Ti4N (#65), nitrogen-site arsenic (As_N), 1 in every 6 substituted by GGA-PBEsol → DOS within ~0.4 eV of E_F 0.936 states/eV per atom
ScTiCu4Al2 (#70), neutral titanium-on-aluminum antisite (Ti_Al), periodic cell with 32 atoms by GGA-PBEsol → DOS within ~0.4 eV of E_F 0.498 states/eV per atom
NbIrCo (#63) by HSE → DOS within ~0.4 eV of E_F 0.536 states/eV per atom
Ni2Ge (#194), germanium-site chromium (Cr_Ge), 1 in every 12 substituted by r2SCAN+rVV10 → DOS within ~0.4 eV of E_F 0.607 states/eV per atom, spin polarization near E_F 6.00 %, net spin magnetic moment per cell 4.191 μ_B, maximum spin magnetic moment on a single atom 3.004 μ_B
Co2AlSi2 (#164), aluminum-site zinc (Zn_Al), 1 in every 9 substituted by GGA-PBEsol → DOS within ~0.4 eV of E_F 0.368 states/eV per atom
CaY3Pt8 (#156) by r²SCAN → DOS within ~0.4 eV of E_F 0.583 states/eV per atom
YGe (#15) by GGA-PBEsol → DOS within ~0.4 eV of E_F 0.604 states/eV per atom
V6WGe (#200), tungsten-site molybdenum (Mo_W), 1 in every 4 substituted by TM → DOS within ~0.4 eV of E_F 0.925 states/eV per atom
Ta3Ru2Al (#123), neutral ruthenium vacancy defect (Vac_Ru), periodic cell with 24 atoms by HSE → DOS within ~0.4 eV of E_F 0.517 states/eV per atom
HfTa5C6 (#164), neutral hafnium-on-tantalum antisite (Hf_Ta) (site 2 of 3), periodic cell with 48 atoms by r²SCAN → DOS within ~0.4 eV of E_F 0.288 states/eV per atom
LaYAgAl (#216), neutral lanthanum vacancy defect (Vac_La), periodic cell with 32 atoms by r²SCAN → DOS within ~0.4 eV of E_F 0.760 states/eV per atom
Rh7In3 (#2) by HSE → DOS within ~0.4 eV of E_F 0.627 states/eV per atom
2H-TaSe2 (P63/mmc), Nb substituting for Ta, 1 in 8 by rev-vdW-DF2 (remark: doubtful: the cells may differ in a second way, such as a distortion that only some of them made, so their differences needn't come from the stated change) → DOS within ~0.4 eV of E_F 0.655 states/eV per atom
Mg2HfIn (#123), neutral interstitial indium (In_i), periodic cell with 32 atoms by r2SCAN+D3(BJ) → DOS within ~0.4 eV of E_F 0.359 states/eV per atom
TaMoN (P4/nmm), Co substituting for Ta, 1 in 8 by r²SCAN → DOS within ~0.4 eV of E_F 0.320 states/eV per atom, spin polarization near E_F -7.36 %, net spin magnetic moment per cell 3.106 μ_B, maximum spin magnetic moment on a single atom 2.237 μ_B
In6Al2N5P3 (#8), neutral phosphorus vacancy defect (Vac_P) (site 2 of 3), periodic cell with 32 atoms by r²SCAN → DOS within ~0.4 eV of E_F 0.109 states/eV per atom
FePd3 (#194) by HSE → DOS within ~0.4 eV of E_F 0.374 states/eV per atom, spin polarization near E_F -37.67 %, maximum spin magnetic moment on a single atom 3.819 μ_B; vs experimental value: FePd3 (AuCu3 type, Pm-3m): ordered moment = 2.73 μB (for Fe, literature value, atomic order possibly incomplete)
Ag3Cd2BiO6 (#12) by r²SCAN → DOS within ~0.4 eV of E_F 0.191 states/eV per atom
Mg3Zr2Ga3 (#47), neutral zirconium vacancy defect (Vac_Zr), periodic cell with 32 atoms by HSE → DOS within ~0.4 eV of E_F 0.281 states/eV per atom
Th3P4-type Np3As4 by HSE → DOS within ~0.4 eV of E_F 0.183 states/eV per atom, spin polarization near E_F 50.46 %, maximum spin magnetic moment on a single atom 3.020 μ_B; vs experimental value: ordered moment = 1.74 μB (Th3P4 type, for Np)
CaNi4Sn2 (I4/mcm), Ga substituting for Sn, 1 in 8 by TASK → DOS within ~0.4 eV of E_F 0.601 states/eV per atom
W2MoAl8 (C2/m), In substituting for Al (next to 7 Al and 5 W), 1 in 24 by HSE (remark: doubtful: the average over energy may be far from the value at the Fermi level itself, and can even change the other way) → DOS within ~0.4 eV of E_F 0.120 states/eV per atom
SrPtAu11 (#2), gold-site copper (Cu_Au) (next to 11 Au, 1 Pt and 1 Sr), 1 in every 22 substituted by r²SCAN → DOS within ~0.4 eV of E_F 0.269 states/eV per atom
MnAu5Cu (#123) by HSE → DOS within ~0.4 eV of E_F 0.197 states/eV per atom, spin polarization near E_F -1.94 %, maximum spin magnetic moment on a single atom 4.577 μ_B